Calculated properties

compound; symmetry; case; functional; remark; defect formation enthalpy ΔHf [eV]
SiGe; Pmma; neutral Si-on-Ge antisite, 32-atom cell, Ge-rich; PET-OMat-S (machine-learned potential); -; 0.0
BaAl₂; Fd-3m; neutral carbon interstitial, 24-atom cell, Al-rich growth conditions; PBEsol; doubtful; 1.1
Be₃Cu; C2/m; neutral copper vacancy, 24-atom cell, Cu-rich growth conditions; LDA; -; 1.5
In₂SeS; P-3m1; neutral sulfur vacancy, 32 atoms per supercell, pure elements as reference; PBE+D3(BJ); -; 2.6
Na2SeO4; Fddd; neutral Se vacancy, 28-atom cell, from the pure elements; PBEsol; doubtful: it includes the strain energy of another functional's geometry; 10.8
zinc-blende InSb; F-43m; neutral In-on-Sb antisite, 32-atom cell, Sb-rich; PBE+D3(BJ); doubtful; 1.3
delta-NbH₂; -; neutral niobium vacancy, 48-atom cell, Nb-rich growth conditions; PBE; -; 1.5
AlNbO₄; Pbcn; neutral oxygen vacancy (next to 1 Al and 2 Nb), 48 atoms per supercell, pure elements as reference; r2SCAN; -; 6.5
RuAl2; I4/mmm; neutral Ru vacancy, 27-atom cell, Al-rich; r2SCAN; doubtful; 1.0
BaCaNb₂O₆; Amm2; neutral oxygen self-interstitial, 30 atoms per supercell, pure elements as reference; r²SCAN+rVV10; doubtful: it includes the strain energy of another functional's geometry; -2.5
WMo₃Se₈; Pmm2; neutral antisite selenium on the molybdenum sublattice (site 1 of 3), 24 atoms per supercell, pure elements as reference; rev-vdW-DF2; -; 5.0
Ir₃Te₄Se₄; P-1; neutral antisite iridium on the tellurium sublattice (site 2 of 2), 33 atoms per supercell, pure elements as reference; rev-vdW-DF2; doubtful: it includes the strain energy of another functional's geometry; 2.1
GaAl₅Sb₆; Cm; neutral antimony vacancy (site 6 of 6), 36 atoms per supercell, pure elements as reference; PBE; doubtful: it includes the strain energy of another functional's geometry; 2.9
HfTi₄N₅; C2/m; neutral titanium vacancy (site 1 of 2), 30 atoms per supercell, pure elements as reference; PBE; -; 2.6
Ga₃AsSb₂; P3m1; neutral antimony self-interstitial, 24 atoms per supercell, pure elements as reference; PBEsol; doubtful: it includes the strain energy of another functional's geometry; 2.7
spinel MgSc₂S₄; -; neutral antisite scandium on the magnesium sublattice, 28 atoms per supercell, pure elements as reference; PBEsol; -; -0.4